First-principles data

Q: What does a mean-field microkinetic model on optB88-vdW//rev-vdW-DF2 (worse than guessing on published processes) give for thermal ALD cycle Ru(CO)5/purge/O2/purge/H2/purge for Ru growth on Ru(0001) (doses: 10 Pa for 2 s then 100 Pa for 10 s then 100 Pa for 10 s, with 5 s purges) (remark: this model missed its lab check; the model has no sink for the precursor's carbon, so any that stays limits growth; unlimited, CVD-like growth from an endless supply of gas, with solid C favoured)?
A: The net Ru gain per ALD cycle at a substrate temperature of 300 °C is 140000 atoms/nm² and the net Ru gain per ALD cycle at a substrate temperature of 400 °C is 130000 atoms/nm².

Q: What does a mean-field microkinetic model on optB88-vdW//rev-vdW-DF2 (worse than guessing on published processes) give for thermal ALD of RuSi on Ru/Si-terminated CsCl-type RuSi(110) from [RuCl2(CO)3]2, then SiH4 (doses: 10 Pa for 2 s then 100 Pa for 10 s, with 5 s purges) (remark: this model missed its lab check; growth from the precursor alone may be false; the model has no sink for the precursor's carbon, so any that stays limits growth; some by-products' volatility is assumed; unlimited, CVD-like growth from an endless supply of gas, off the film's composition; the amount may depend on the film's assumed reach)?
A: The net Ru gain per ALD cycle at a substrate temperature of 400 °C is 70 atoms/nm² and the net Si gain per ALD cycle at a substrate temperature of 400 °C is 100 atoms/nm².